HSE06 gives AgAu5Zn3Ga6 [P-62m] (close pair) (remark: doubtful: it includes the strain energy of another functional's geometry) an interaction energy of the pair (negative for attraction) of 0.039 eV.

r²SCAN predicts that LaLuRh5B4 [Fmm2] has a volume of 13.8 Å³ per atom.

PBEsol gives Sr2ZnNAs [P21/m] a hole mass (harmonic mean over directions) of 0.189 m_e, a shear modulus (Hill average) of 34.43 GPa, a Young's modulus (Hill average) of 85.79 GPa, a Poisson's ratio (Hill average) of 0.246, a longitudinal speed of sound in a polycrystal of 4.544 km/s and a transverse speed of sound in a polycrystal of 2.638 km/s.

mBEEF gives the (010) surface of GeSi5 [P21/m] (3.9 Å film, hydrogen-capped) an electron affinity of 3.01 eV.

HSE06 predicts that a Hf dopant on a vanadium site in pyrochlore Y₂V₂O₇ (substituted fraction x = 1/8) has a substitution energy of -2.63 eV.

LDA+SOC predicts that a (110)-oriented cubic Mn₂FeGe surface [F4̄3m, cubic] (4.0-Å-thick slab) has a magnetic moment of 2.03 μB per atom.

HSE06 gives Te substituting for Ga in alpha-AgGaO2 [R-3m] (1 in 13) a substitution energy of 5.70 eV.

r2SCAN+SOC predicts that a neutral Se vacancy (site 3 of 3) in TiSnS2Se2 [Cm] (36-atom cell) has a density of states within about 0.4 eV of the Fermi level of 0.319 states/eV per atom.

HSE06 predicts that a neutral C interstitial in V4C3 [Cmmm] (28-atom cell, C-rich) (remark: doubtful: it includes the strain energy of another functional's geometry) has a formation energy of -1.03 eV.

HSE06 gives a (112̄0)-oriented hexagonal Y₄SnC₂Bi surface [P6̄m2, hexagonal] (5.4-Å-thick slab) (remark: doubtful: it includes the strain energy of another functional's geometry) a surface energy of 1.30 J/m².

HSE06 predicts that a (112̄0)-oriented trigonal CdZn₃Se₂Te₂ surface [P3m1, trigonal] (4.2-Å-thick slab) has a calculated band gap of 3.42 eV.

r²SCAN predicts that a (112̄0)-oriented rhombohedral Sc₄Zn₃Al surface [R3̄m, rhombohedral] (7.0-Å-thick slab) has a surface energy of 1.43 J/m².